Relaxed structures from a DFT study of Al on Si's site next to interstitial H in ZrSiO4 (I41/amd)

They can include metastable forms, forms that only their symmetry keeps from distorting, and reference structures, such as a clean host or a free molecule. Many lattices were held, and may come from another functional. Learned potentials proposed many of the starting structures, and made any amorphous part.

A supercell with the defect (1 Al, 1 H, 120 O, 29 Si and 30 Zr atoms, charge -1, net moment 1 μB), relaxed in HSE06:
181
Lattice="-9.9342 3.3114 -8.982 3.3114 9.9342 8.982 9.9342 -3.3114 -8.982" pbc="T T T"
O -0.001 0.448 -16.8
Si -0.001 1.658 -15.72
O -1.218 1.656 -14.64
O 1.217 1.66 -14.646
Zr -3.314 1.653 -14.221
O 3.305 -0.433 -13.8
O -0.001 3.754 -13.145
Zr -0.002 1.655 -12.727
O -4.532 1.657 -12.312
O -2.102 1.652 -12.308
O 2.09 1.667 -12.323
O 2.09 4.991 -11.665
Zr 6.621 -1.654 -11.225
Si -3.319 1.655 -11.231
Si 3.306 1.672 -11.236
Zr 0.001 4.957 -11.229
O -0.029 0.437 -10.827
O -6.62 2.877 -10.814
O -0.023 2.866 -10.819
O 3.299 0.421 -10.204
O -3.324 2.875 -10.158
O 3.299 2.907 -10.191
O 3.313 7.083 -10.228
Zr 3.324 5.015 -9.778
Si -0.047 1.646 -9.736
Si 6.651 1.661 -9.728
Zr -3.305 4.959 -9.727
O 5.411 -1.665 -9.313
O 7.841 -1.657 -9.31
O 1.248 4.913 -9.294
O -5.401 4.964 -9.31
O -1.197 4.966 -9.313
O 5.43 5.009 -9.341
O -1.278 1.655 -8.675
O 1.218 8.298 -8.664
O 1.126 1.626 -8.641
O 5.468 1.665 -8.637
Zr 3.287 1.586 -8.258
Zr 3.309 8.275 -8.272
Si 6.623 -1.664 -8.233
Zr -3.324 1.654 -8.231
Si -6.621 4.967 -8.236
Si 0.016 4.958 -8.228
O 3.271 6.253 -7.959
O 3.277 -0.543 -7.838
O -3.31 3.745 -7.816
O 3.637 3.765 -7.809
O -3.307 6.169 -7.811
H 4.603 3.634 -7.734
O 6.631 -0.45 -7.151
O -6.625 3.751 -7.157
O 6.523 3.768 -7.179
O -6.622 6.184 -7.158
O 0.022 6.185 -7.164
O 6.631 6.205 -7.159
O -0.003 3.748 -7.148
Zr 0.009 1.659 -6.752
Zr 6.614 1.638 -6.749
Si -3.308 4.956 -6.73
Al 3.31 5.11 -6.689
Zr 0.007 8.267 -6.74
O 4.549 1.631 -6.285
O -4.534 1.663 -6.314
O -2.099 1.652 -6.32
O 2.076 1.666 -6.285
O 8.717 1.663 -6.317
O -4.529 8.258 -6.311
O -2.088 8.255 -6.313
O 2.093 8.274 -6.321
O 4.528 8.262 -6.321
O -4.534 4.96 -5.663
O 8.706 4.961 -5.664
O -2.1 4.964 -5.65
O 2.04 4.963 -5.559
O 4.576 5.049 -5.53
Si -3.312 1.656 -5.241
Si 3.312 1.654 -5.238
Si 9.932 1.66 -5.24
Zr -6.625 4.97 -5.239
Zr 0.024 4.96 -5.209
Zr 6.587 4.976 -5.197
Si -3.308 8.268 -5.241
Si 3.31 8.284 -5.244
O -0.005 0.44 -4.823
O 6.635 0.431 -4.815
O -0.019 2.874 -4.81
O 6.634 2.871 -4.823
O -6.627 7.069 -4.828
O -0.005 7.065 -4.817
O 6.64 7.072 -4.814
O 0.002 9.496 -4.821
O 3.307 0.433 -4.158
O -3.314 2.87 -4.159
O 9.931 2.874 -4.16
O -3.313 7.057 -4.157
O -3.302 9.488 -4.166
O 3.318 9.506 -4.175
O 3.326 2.862 -4.146
O 3.294 7.082 -4.148
Zr 9.928 4.968 -3.752
Si -6.625 8.291 -3.759
Si -0.004 1.655 -3.743
Si 6.628 1.655 -3.746
Zr -3.31 4.964 -3.742
Zr 3.31 4.966 -3.74
Si 0.001 8.28 -3.743
Si 6.626 8.286 -3.736
O -5.408 4.977 -3.336
O -1.223 4.973 -3.306
O 1.213 4.965 -3.275
O 5.414 4.958 -3.264
O 7.849 4.964 -3.308
O -1.22 1.653 -2.662
O 1.214 1.66 -2.664
O 5.415 1.656 -2.662
O 7.845 1.655 -2.663
O -5.402 8.299 -2.688
O -1.216 8.28 -2.665
O 1.214 8.284 -2.662
O 5.404 8.268 -2.668
O 7.845 8.28 -2.664
Zr 3.314 1.659 -2.253
Zr -3.301 8.279 -2.257
Zr 3.313 8.276 -2.253
Si -0.011 4.971 -2.225
Si 6.643 4.963 -2.219
O 3.312 3.742 -1.814
O 9.95 3.742 -1.824
O -3.297 3.755 -1.828
O -3.296 6.19 -1.828
O 3.309 6.186 -1.818
O 9.929 6.18 -1.833
O -3.307 10.379 -1.838
O 6.651 3.738 -1.151
O -0.01 3.751 -1.151
O -0.004 6.191 -1.153
O -0.019 10.371 -1.175
O 6.646 6.18 -1.148
Si 9.935 4.965 -0.754
Si -3.312 11.595 -0.757
Zr 0.001 1.664 -0.745
Si 3.316 4.965 -0.748
Zr 0.007 8.282 -0.748
Zr 6.62 8.28 -0.737
O 2.096 1.657 -0.33
O -2.079 8.28 -0.325
O 2.089 8.285 -0.33
O 4.518 8.265 -0.342
O -2.057 4.975 0.325
O 2.1 4.967 0.333
O 4.533 4.958 0.33
O 8.725 4.954 0.331
O -4.53 11.6 0.316
O -2.101 11.594 0.326
Si -3.299 8.312 0.74
Si 3.31 8.276 0.742
Zr 6.631 4.946 0.753
Zr 0.006 4.972 0.758
O 0.001 2.88 1.174
O 6.629 6.991 1.189
O 0.002 7.065 1.169
O -0.01 9.496 1.167
O 3.312 7.056 1.815
O 9.932 7.054 1.827
O 3.3 9.484 1.83
Zr 3.316 4.967 2.238
Si 6.618 8.222 2.245
Si -0.011 8.28 2.246
Zr -3.317 11.595 2.249
O 1.219 4.971 2.669
O 5.405 8.242 3.328
O 1.209 8.278 3.317
O 7.837 8.26 3.324
Zr 3.308 8.29 3.725
O 3.31 6.194 4.147
O -0.005 10.372 4.818
Zr 6.622 8.281 5.23
O 2.088 8.31 5.63
O 4.529 8.314 5.633
Si 3.309 8.317 6.699
O 3.308 9.515 7.796
